First-principles data

compound; system; functional; remark; result
dried a-SiO2 with strained, exposed Si sites and 1.4 free OH/nm²; "bis(ethylcyclopentadienyl)ruthenium adsorbed on a full inhibitor layer of (dimethylamino)trimethylsilane (bound by SiMe3(NMe2) → SiC3H9* + C2H6N*; 0.7 per nm²), surface cell area 1.45 nm², p = 10 Pa"; transition-state theory on ωB97M-V//r2SCAN+rVV10; "not checked against measurements; one patch of a glass that a learned potential made; the slab has a lower form; with estimated vibrations"; log10 of the equilibrium fractional coverage by the intact molecule, ignoring reactions (250 °C) -4.2
clean Ru(0001) surface; "tetrakis(dimethylamido)hafnium adsorbed on a full inhibitor layer of benzenethiol (bound by PhSH → C6H5S* + ½ H2; 1.9 per nm²), less one molecule per cell,, surface cell area 1.57 nm²"; transition-state theory on r2SCAN+rVV10; "not checked against measurements; the inhibitors move aside, over an unknown barrier; with estimated vibrations"; "Arrhenius activation energy of molecular desorption (250 °C) 2.94 eV; log10 of the prefactor of molecular desorption in s⁻¹ (250 °C) 23.6; log10 of the rate constant of molecular desorption in s⁻¹ (150 °C) -11.5; log10 of the rate constant of molecular desorption in s⁻¹ (250 °C) -4.8; log10 of the rate constant of molecular desorption in s⁻¹ (350 °C) -0.2"
clean Cu(111) surface; "reaction Mo(PhEt)2 → C16H19Mo* + H* (by C-H scission; Mo(PhEt)2 = bis(ethylbenzene)molybdenum), surface cell area 1.48 nm²"; rev-vdW-DF2//r2SCAN+rVV10; "r2SCAN+rVV10 missed its lab check on barriers; a structure isn't fully relaxed; the path was followed in a higher electronic state; the saddle may be that of another motion"; transition-state energy (relative to the separated reactants) 0.28 eV
hexagonal La2O3(0001) surface with a hydroxyl density of 10.0 OH/nm²; "reaction C6H6N* + H* → aniline at a full inhibitor layer of aniline (bound by aniline + OH* → C6H6N* + H2O; 3.3 per nm²), surface cell area 1.20 nm²"; rev-vdW-DF2//r2SCAN+rVV10; "r2SCAN+rVV10 missed its lab check on layers' densities and losses; other bonds change too; the slab has a lower form; the surface has many forms, and lower ones may exist"; "reaction energy (to the separated products) 1.20 eV; desorption energy of the gaseous product 0.83 eV"
clean Mo(110) surface; "(tert-butylimido)tris(dimethylamido)tantalum adsorbed on a full inhibitor layer of (dimethylamino)trimethylsilane (bound by SiMe3(NMe2) → SiC5H14N* + ½ H2; 2.0 per nm²), less one molecule per cell,, surface cell area 1.54 nm², p = 10 Pa"; transition-state theory on optB88-vdW//r2SCAN+rVV10; "not checked against measurements; with estimated vibrations"; log10 of the equilibrium fractional coverage by the intact molecule, ignoring reactions (250 °C) 0.0
amorphous Al2O3 with 7.2 F per nm²; "reaction HfCl4 → HfCl3* + Cl* at a full inhibitor layer of aniline (bound by aniline → aniline*; 0.9 per nm²), 1.11 nm² cell"; ωB97M-V//r2SCAN+rVV10; "not checked against measurements; in the adsorbed product the ligand only bridges to the surface; one patch of a glass that a learned potential made; the slab has a lower form"; reaction energy (from the separated reactants to the adsorbed products) -1.51 eV
clean TiN(100) surface; "reaction MoCl5 → MoCl4* + Cl* at a full inhibitor layer of ethanethiol (bound by EtSH → C2H5S* + ½ H2; 5.0 per nm²), less one molecule per cell,, surface cell area 1.78 nm², p = 10 Pa"; transition-state theory on r2SCAN+rVV10; "not checked against measurements; from a constrained structure, not a true saddle; the product can fall back, so it assumes a further step that takes 1 s; with estimated vibrations"; "log10 of the net rate per site in s⁻¹, ignoring competing reactions (250 °C) -2.5; log10 of the net rate per site in s⁻¹, ignoring competing reactions (400 °C) -1.8; log10 of the net rate per site in s⁻¹, ignoring competing reactions (550 °C) -1.4"
amorphous HfO2 with 6.7×10¹⁴ OH/cm²; "reaction [C2H3O2]* + HfCp(OMe)3 → OMe* + [C2H3O2]Hf(C5H5)(OMe)2* (HfCp(OMe)3 = (cyclopentadienyl)trimethoxohafnium) at a full inhibitor layer of acetic acid (bound by AcOH + OH* → C2H3O2* + H2O; 6.7 per nm²), less one molecule per cell,, surface cell area 1.19 nm², p = 10 Pa"; transition-state theory on r2SCAN+rVV10; "not checked against measurements; a higher saddle may lie on the way; an unconfirmed saddle; one patch of a glass that a learned potential made; with estimated vibrations"; "log10 of the net rate per site in s⁻¹, ignoring competing reactions (150 °C) -11.9; log10 of the net rate per site in s⁻¹, ignoring competing reactions (250 °C) -11.0; log10 of the net rate per site in s⁻¹, ignoring competing reactions (350 °C) -10.5"